Boltzmann equation in r2SCAN predicts that Na3LaOBr4 (space group No. 129) (temperature: 300) has a mean lattice thermal conductivity in r2SCAN at 300 K of 1.94 W/(m K), a lattice thermal conductivity in its worst direction at 300 K by the Boltzmann equation in r2SCAN of 0.72 W/(m K), a ratio of the best direction's lattice thermal conductivity to the worst's at 300 K by the Boltzmann equation in r2SCAN of 3.56, a mean width of the phonons, as a share of their frequency, at 300 K by the Boltzmann equation in r2SCAN of 4.9 % and a share of the lattice thermal conductivity that is tunnelling between modes at 300 K by the Boltzmann equation in r2SCAN of 9 %. Boltzmann equation in r2SCAN predicts that Cs2SbO2(AsO4) (space group No. 11) (temperature: 300) has a mean lattice thermal conductivity in r2SCAN at 300 K of 1.28 W/(m K).